| Compound | Symmetry | System | Theory | Remark | Result |
|---|---|---|---|---|---|
| RbMgBO3 | P63/mmc | Ge substituting for B, 1 in 6 | PBEsol | - | substitution energy 3.98 eV |
| Ca2MgCdF8 | Pmm2 | - | PBE | doubtful: the cell and its end members may not have kept one structure | energy of mixing from CaCdF4 and CaMgF4 in the Pmmn structure 6.239 meV/atom |
| Ge5SSe2Te2 | Cm | (010)-oriented surface, 8.0-Å-thick slab | PBEsol | - | electron affinity 4.25 eV |
| Nb2S5 | Pmmn | (010)-oriented surface, 7.5-Å-thick slab | LDA | - | work function 5.68 eV |
| ZnHgTe2 | Cm | - | r2SCAN | - | volume 31.8 Å³ per atom |
| HfWO4 | Cmmm | (010)-oriented surface, 6.9-Å-thick slab | PBEsol | - | density of states within about 0.2 eV of the Fermi level 0.713 states/eV per atom |
| GeSi5N8 | Pm | - | PET-OMAD-S (machine-learned potential) | - | energy of formation -1.07 eV per atom |
| GaSb | - | point defect Cd_Ga, 1-in-16 replacement | PBE | doubtful | substitution energy 0.49 eV |